First-principles data

Task: estimate the PBEsol ΔSCF on r²SCAN+rVV10 geometries result for a surface Hf atom (bonded to 6 O, and to Co of the adsorbate; 1.1 Å below the adsorbate-free surface's top heavy atom) beside intact adsorbed CoCp(CO)2 on pristine monoclinic HfO2(001) (adsorbed at an areal density of 0.95/nm²) (remark: its lab check passed, but had no case like this; the surface is metastable, as it has a lower form; its calibration, in a metal, may not carry over; a bond of the surface opens; less sure, as electrons probably drifted into a level that the hole pulls down; less sure for a transition metal in a compound).
Answer: Hf 4f7/2 BE (vs. E_vac of the adsorbate-free surface, one-point calibration to experiment) 21.55 eV